## Dy2OS2 (Pnma), S-site N (NS), on the 4c site with fractional coordinates (0.4, 0.25, 0.01)
r2SCAN with HSE06 band edges results
remark: further charges may be stable; 4f levels left out
(0/-) charge transition level above the VBM: 0.77 eV
(0/-) charge transition level below the CBM: 2.36 eV

## ClHMnO(100) surface (Pnma), OHCl-terminated, with Mn beneath, from the bulk band edges
HSE06 results
EA: 2.18 eV

## zinc-blende GaP (F-43m), Te on P's site next to interstitial H
HSE06 results
net magnetic moment of the defect with charge 0: 0 μB

## S3Sn2Te (C2/m), S-site N (NS), Wyckoff position 4i (0.03, 0, 0.83), at the chemical potential limit that most favours the defect
r2SCAN+rVV10 with HSE06 band edges results
ΔH_f (E_F = E_VBM + E_g/2): 2.71 eV

## MgTe2O5 (Pbcn), Fe on Mg's site
DD-RSH-CAM results
(+/0) charge transition level above the VBM: 2.06 eV
(+/0) charge transition level below the CBM: 2.19 eV

## B2CMn2Y2(100) surface (C2/m), terminated by a half layer of C, with Y beneath
r2SCAN results
azimuthally averaged tensile surface stress: 1.0 N/m

## Ca3IrO6Sr(110) surface (C2), O-terminated, with 2 Ca, O and Ca beneath, from the bulk band edges
HSE06 results
EA: 2.03 eV

## BiLuO3 (C2/c), O-site Cl (ClO), Wyckoff position 8f (0.17, 0.46, 0.37)
r2SCAN with HSE06 band edges results
(+/0) charge transition level above the VBM: 3.20 eV
(+/0) charge transition level below the CBM: 0.90 eV

## MgB9N (R-3m), B vacancy, site 18h at 0.11 0.89 0.54, in the growth that favours it most
r2SCAN with HSE06 band edges results
defect formation energy ΔH_D,q (q = -1, E_F = E_V): 5.19 eV
defect formation energy ΔH_D,q (q = -2, E_F = E_V): 7.25 eV
defect formation energy ΔH_D,q (q = -3, E_F = E_V): 10.30 eV

## 21R-CSi(01-12) surface, C-terminated, with Si and C beneath
r2SCAN results
vacuum work function: 5.03 eV
expt.: CSi (phase not stated): work function 3.5 eV (effective Richardson value, thermionic emission)

## Mg2Si2AsP3 (C2), (100) surface, ending in half a plane of P over MgSi, from the bulk band edges
HSE06 results
ionization potential (IP): 6.08 eV

## MgO5Zr2(001) surface (Cmcm), O-terminated, with ZrO beneath, from the bulk band edges
HSE06 results
EA: 1.37 eV